Simulation summary

DFT-r2SCAN gives a neutral Te_{Cd} center (site 1 of 4) in orthorhombic Cd6SSe2Te3 (Pmm2, no. 25) (24-atom supercell) (remark: doubtful: the moment doesn't fit the electron count, so bands are partly filled on this k-mesh) a net spin moment of the cell of 0.666 μB and a largest spin moment on one atom of 0.217 μB.

DFT-PBEsol gives a Sr_{Y} center in perovskite lanthanum yttrium oxide (substituted fraction x = 1/8) a net spin moment of the cell of 0.969 μB and a largest spin moment on one atom of 0.080 μB.